When the gas-phase reaction La(SiMe3)Cl2 → LaCl2 + SiMe3 is calculated with a collision-limit estimate on r2SCAN-D4//PBE0-D3(BJ) (remark: not checked against measurements), the log10 of an upper bound on the high-pressure rate constant in s⁻¹ at 200 °C is -4.6, the log10 of an upper bound on the high-pressure rate constant in s⁻¹ at 300 °C is -0.5 and the log10 of an upper bound on the high-pressure rate constant in s⁻¹ at 400 °C is 2.4.
When the gas-phase reaction AlBr3(AsH3) → AlBr3 + AsH3 is calculated with a collision-limit estimate on r2SCAN-D4//PBE0-D3(BJ) (remark: not checked against measurements), the log10 of an upper bound on the high-pressure rate constant in s⁻¹ at 200 °C is 10.8, the log10 of an upper bound on the high-pressure rate constant in s⁻¹ at 300 °C is 12.0 and the log10 of an upper bound on the high-pressure rate constant in s⁻¹ at 400 °C is 12.7.